DFT results

compound	space group	method	calculated band gap Eg [eV]
AuBiSn	R3	HSE	0.00